First-principles data

1. α-AlF3(01-12) at its fivefold site, reaction Al* + 3 F* + 3 iPrOH(g) → Al vacancy + Al(OiPr)3(g) + 3 HF(g) at a top Al atom (originally bonded to 5 F), 1.92 nm² cell: r²SCAN+rVV10 (remark: this method missed its lab check on which materials etch) ΔE_rxn per atom removed (overall reaction) 7.18 eV
2. W(110) with an adatom, reaction W* + 2 CO(g) → W(CO)2(g) at the added W atom (originally bonded to 4 W), A = 1.77 nm² per surface cell: RPBE//r²SCAN+rVV10 (remark: not checked against measurements) ΔE_rxn per atom removed (overall reaction) 2.94 eV
3. ZnF2(110), reaction Zn* + 2 F* + 2 CH3CN(g) → Zn vacancy + ZnF2(CH3CN)2(g) at a top Zn atom (originally bonded to 5 F), 1.65 nm² cell: r²SCAN+rVV10 (remark: not checked against measurements) ΔE_rxn per atom removed (overall reaction) 2.76 eV
4. fluorine-passivated α-Al2O3(0001) with 10.2 fluorine atoms per nm², reaction Al* + 3 F* + 2 H2O(g) → Al vacancy + AlF(OH)2(g) + 2 HF(g) at a top Al atom (originally bonded to 3 F and 3 O), on a reconstructed surface, cell area 1.37 nm²: ωB97M-V//r²SCAN+rVV10 (remark: r2SCAN+rVV10 missed its lab check on which materials etch; the surface has many rebuilt forms, and lower ones may exist) ΔE_rxn per atom removed (overall reaction) 5.56 eV
5. bare CoO(100), reaction Co* + 2 Hacnac(g) → Co vacancy holding 2 H + Co(acnac)2(g) (acnac = 4-iminopent-2-en-2-olate) at a top Co atom (originally bonded to 5 O), 1.42 nm² cell: RPBE//r²SCAN+rVV10 (remark: r2SCAN+rVV10 missed its lab check on which materials etch; a structure isn't fully relaxed; another spin state is close in energy) ΔE_rxn per atom removed (overall reaction) -1.11 eV
6. ScF3(100) at its fivefold site, reaction Sc* + 3 F* + 2 NMe3(g) → Sc vacancy + ScF3(NMe3)2(g) at a top Sc atom (originally bonded to 5 F), 1.62 nm² cell: r²SCAN+rVV10 (remark: not checked against measurements; includes a rearrangement of the surface; the vacancy's form may be peculiar to r2SCAN+rVV10) ΔE_rxn per atom removed (overall reaction) 2.43 eV
7. (110) NiF2 surface, reaction Ni* + 2 F* + 2 SiI4(g) → Ni vacancy + NiI2(g) + 2 SiFI3(g) at a top Ni atom (originally bonded to 5 F), A = 1.20 nm² per surface cell: ωB97M-V//r²SCAN+rVV10 (remark: r2SCAN+rVV10 missed its lab check on which materials etch) ΔE_rxn per atom removed (overall reaction) 3.02 eV
8. solid LiF (Fm-3m), etch reaction LiF(s) + PEt3(g) → LiF(PEt3)(g): r²SCAN+rVV10 ΔE_rxn per atom removed (overall reaction) 2.22 eV